Simulation summary

Compound  Space group  System  Functional  CBM depth below vacuum [eV]
MgGeN2  P3m1  (11-20) surface, 6.4 Å film  r2SCAN  3.75
(100)-oriented Li₂ScInO₄ surface  I-4m2  10.6 Å film  HSE06  2.10